{"compound": "bixbyite indium sesquioxide", "system": "interstitial Cr", "method": "DD-RSH-CAM", "E(+4/+3) - E_VBM [eV]": 0.17, "E_CBM - E(+4/+3) [eV]": 3.51}